Calculated properties

[GFN1-xTB (tight binding)] Al₁₂As₉Sb₂P (Pm): energy of mixing from Al4As3Sb and Al4As3P in the Pmm2 structure = -5.255 meV/atom
[MS2] Al₁₂As₉SbP₂ (Pm) (remark: doubtful: it includes the strain energy of another functional's geometry): energy of mixing from Al4As3Sb and Al4As3P in the Pmm2 structure = 4.405 meV/atom